Computed values

RPBE//rev-vdW-DF2 predicts that the surface reaction SiHCl3_ad → SiHCl2_ad + Cl_ad on Si-terminated Mo3Si(110) in the presence of 7.4 coadsorbed Br per nm² (1.35 nm² cell) (remark: an adsorbed state may be short-lived; the barrier may be too high, as the path starts above the reactants' lowest state; the layer rearranges into a higher form than its reference, and a lower one may exist; a lower path may have been missed) has a reverse reaction barrier with respect to separately adsorbed products of 0.31 eV.